{"compound": "YAlSi2(10-11) slab", "space_group": "P-3m1", "system": "16.9 Å film", "method": "MS1", "DOS within ~0.2 eV of EF [states/eV per atom]": 0.300}
{"compound": "CaNi2SiAs(100) slab", "space_group": "I4mm", "system": "4.0 Å film", "method": "DFT-r2SCAN", "DOS within ~0.2 eV of EF [states/eV per atom]": 0.684}
{"compound": "Sc3PTe(010) slab", "space_group": "P2_1/m", "system": "5.8 Å film", "method": "DFT-HSE06", "DOS within ~0.2 eV of EF [states/eV per atom]": 0.607}
{"compound": "Nb6PtGa(100) slab", "space_group": "I4/mmm", "system": "4.8 Å film", "method": "HSE12s", "DOS within ~0.2 eV of EF [states/eV per atom]": 0.794}
{"compound": "CaPdNiP2", "system": "(100) surface slab, about 8 Å thick, with Sr for the outermost Ca", "method": "DFT-r2SCAN", "DOS within ~0.2 eV of EF [states/eV per atom]": 0.400}
{"compound": "WMnFeAl", "space_group": "F-43m", "system": "(110) surface, 4.1 Å film", "method": "DFT-r2SCAN", "DOS within ~0.2 eV of EF [states/eV per atom]": 0.262, "spin polarisation of the electronic states near the Fermi level [%]": -26.50, "largest local spin magnetic moment μ_spin [μB]": 3.398}
{"compound": "Fe7Co2(10-10) slab", "space_group": "P-3m1", "system": "3.4 Å film", "method": "PBEsol+SOC", "DOS within ~0.2 eV of EF [states/eV per atom]": 0.864, "largest local spin magnetic moment μ_spin [μB]": 2.845, "maximum magnitude of the site-projected orbital moment [μB]": 0.080}
{"compound": "LaIr2GeSi(100) slab", "space_group": "I4mm", "system": "4.1 Å film", "method": "r²SCAN+SOC", "DOS within ~0.2 eV of EF [states/eV per atom]": 0.519}
{"compound": "Y4PtIn3", "system": "(110) surface slab, about 10 Å thick (on the ordered crystal's own axes), with Lu for the outermost Y", "method": "vdW-DF2", "DOS within ~0.2 eV of EF [states/eV per atom]": 0.796}
{"compound": "SrMgAg5", "space_group": "I-4m2", "method": "DFT-HSE06", "DOS within ~0.2 eV of EF [states/eV per atom]": 0.338}
{"compound": "Sc3RhCo2", "space_group": "P4/mmm", "system": "(101) surface, 8.9 Å film", "method": "DFT-PBEsol", "remark": "doubtful", "DOS within ~0.2 eV of EF [states/eV per atom]": 0.666, "spin polarisation of the electronic states near the Fermi level [%]": 15.37}
{"compound": "Hf3IrAl3Si2(10-10) slab", "space_group": "P-62m", "system": "22.7 Å film", "method": "DFT-r2SCAN", "DOS within ~0.2 eV of EF [states/eV per atom]": 0.525}
{"compound": "YCuIn(10-10) slab", "space_group": "P-62m", "system": "19.3 Å film", "method": "DFT-r2SCAN", "remark": "doubtful", "DOS within ~0.2 eV of EF [states/eV per atom]": 0.582}
{"compound": "Ir5RhAl6(010) slab", "space_group": "Cmmm", "system": "19.0 Å film", "method": "DFT-r2SCAN", "DOS within ~0.2 eV of EF [states/eV per atom]": 0.240}
{"compound": "Mg6RhAg", "space_group": "I4/mmm", "method": "r²SCAN+SOC", "DOS within ~0.2 eV of EF [states/eV per atom]": 0.324}
{"compound": "TaNb2Ru5(100) slab", "space_group": "Pbam", "system": "5.4 Å film", "method": "DFT-PBEsol", "DOS within ~0.2 eV of EF [states/eV per atom]": 1.051}